[vdW-DF-C09] AuRh2Lu2YMg3 in Amm2 (remark: doubtful: it includes the strain energy of another functional's geometry): formation energy = -0.63 eV atom⁻¹
[TM] Cu5Rh in P-3m1 (remark: doubtful: it includes the strain energy of another functional's geometry): formation energy = 0.03 eV atom⁻¹
[SevenNet-l3i5 (machine-learned potential)] Zn4CdMgSe6 in P3m1: formation energy = -0.78 eV atom⁻¹
[r2SCAN] NbCu3 in Pm-3m (remark: doubtful): formation energy = 0.35 eV atom⁻¹
[PBEsol] Pt3Ni7 in Amm2: formation energy = -0.05 eV atom⁻¹ [experiment: Pt0.3Ni0.7 (alloy, Fm-3m): formation enthalpy = -7.811 kJ/mol (298 K, solid solution, from solid Pt and Ni)]
[r2SCAN+D3(BJ)] Hf2SnSSe5 in Cm: formation energy = -1.20 eV atom⁻¹
[PBEsol] Y4O3 in I4/mmm: formation energy = -2.55 eV atom⁻¹
[HSE06] ordered GaP0.75Sb0.25 in I-42m: formation energy = -0.40 eV atom⁻¹